Computed values

| compound | space group | case | theory | remark | result |
|---|---|---|---|---|---|
| LaRhSiN | P4/nmm, tetragonal | - | SevenNet-l3i5 (machine-learned potential) | - | ΔE_f -1.22 eV per atom |
| Ba2SrCa | F-43m, cubic | (1 1 0) surface, 6.6 Å film | r2SCAN+SOC | - | calculated band gap 0.00 eV |
| Sr3TiAl2O9 | P-3m1, trigonal | neutral Sr monovacancy (site 2 of 2), 45-atom cell | DFT (PBEsol) | - | electronic density of states near the Fermi level (within about 0.4 eV) 0.686 states/eV per atom |
| Cr3Co5 | Cmmm, orthorhombic | - | PBEsol+SOC | - | electronic density of states near the Fermi level (within about 0.4 eV) 1.595 states/eV per atom; largest local magnetic moment (spin contribution) 0.009 μ_B |
| Rb2Cu2HfTe4 | C2/m, monoclinic | (1 1 0) surface, 11.9 Å film | hybrid DFT (HSE06) | - | electron affinity χ 3.38 eV |
| Mg7In2Ga | P3m1, trigonal | neutral Mg monovacancy (next to 3 Ga, 3 In and 8 Mg), 40-atom cell | hybrid DFT (HSE06) | - | electronic density of states near the Fermi level (within about 0.4 eV) 0.310 states/eV per atom |
| Rh2Cu5 | C2/c, monoclinic | (0 0 1) surface, 10.0 Å film | DFT (r2SCAN) | - | average nearest-neighbor distance ⟨d_NN⟩ 2.505 Å; separation of the film's two opposite outermost atomic planes 9.306 Å; smallest interatomic separation 2.455 Å |
| MgZn5S4Se2 | P3m1, trigonal | I atom occupying a Se lattice site (next to 3 Mg and 1 Zn), 1 in 6 | hybrid DFT (HSE06) | doubtful: it includes the strain energy of another functional's geometry | ΔE_sub 2.70 eV |
| Sr2SeBr2 | R-3m, rhombohedral | two-dimensional (2D) nanosheet, 2 layers | vdW-DF-C09 | - | electron affinity χ 3.18 eV |
| CdP2 | Pna21, orthorhombic | Fe atom occupying a Cd lattice site, 25% Fe | DFT (PBEsol) | doubtful: the moment doesn't fit the electron count, so bands are partly filled on this k-mesh | total spin magnetic moment of the cell 3.893 μ_B; largest local magnetic moment (spin contribution) 2.775 μ_B |
| NbCuSe2 | P63mc | (11-20) surface, 3.5 Å film | hybrid DFT (HSE06) | - | IP 4.95 eV |
| C1b MnRhSb | - | (1 1 0) surface, 10.6 Å film | DFT-LDA | - | WF 4.69 eV |
| Na2Li2HfO4 | C2/m, monoclinic | - | vdW-DF2 | doubtful: it includes the strain energy of another functional's geometry | ΔE_f -2.65 eV per atom |
| NbNi3 | R-3m, rhombohedral | (0001) surface, 6.4 Å film | r2SCAN+rVV10 | - | calculated band gap 0.00 eV |
| Pt2PdB | Cmcm | (100) surface, 8.4 Å film | mBEEF | doubtful: the cell, or its vacuum, may be too small for this result | WF 5.29 eV |
| PdAu2Sn4 | C2/m, monoclinic | - | HSE12s | - | electronic density of states near the Fermi level (within about 0.2 eV) 0.296 states/eV per atom |